Simulation summary

Formula & System & Theory & Remark & Result \\
\hline
amorphous ZnSnO3 & reaction Sn-O + H2 → Sn-H + H-O of one molecule with one Sn-O bond, at one 1.96 Å bond picked for a low product, with the attacked Sn bonded to 5 O, and the leaving O to 1 Sn and 2 Zn at angles of 110° and 112° to the bond & r2SCAN on r2SCAN+rVV10 geometries & not checked against measurements; a learned potential made the glass; the search is unsure in glasses with a metal & pre-reaction complex (PRC) formation energy from the free gas molecule and the empty glass host 0.74 eV \\
bare Pt(111) & C atom (in C6H14NSi; bonded to H, N and 2 C; one of 2 alike) of reacted SiH3(NiPr2) (split into C6H14NSi (on Pt) and 3 × H (on Pt)), coverage 0.94 per nm² & RPBE ΔSCF on r2SCAN+rVV10 geometries & not checked against measurements; other products may be lower; a charge-transfer final state, so the main line may lie higher & core-level C 1s binding-energy shift (relative to C bonded to H, N and 2 C in gaseous SiH3(NiPr2), after adding the adsorbate-free surface's work function) -0.06 eV \\